DFT results

HSE06@PBE gives 2H-SnS₂ (biaxial ε∥ = -1.6%, (0001) plane) a calculated direct gap Eg,dir of 2.708 eV. In the lab, unstrained SnS2 (CdI2 type (C6), P-3m1) shows a smallest direct gap of 2.88 eV (direct transition, optical absorption).

DFT (PBE) gives PdNi3 (space group C2/m) (+0.8% uniaxial strain along [001]) a longest Pd bond length in the first coordination shell of 2.717 Å and a strain averaged over the two transverse directions of -0.301 %.

vdW-DF2 gives AlScO₃ (space group No. 160) a lowest zone-center optical phonon frequency (negative if imaginary) of 193.7 cm-1.

PBE+U predicts that Mn₂Ti₄Sr₃O₁₅ (space group No. 12) has a maximum local spin moment of 3.270 μB.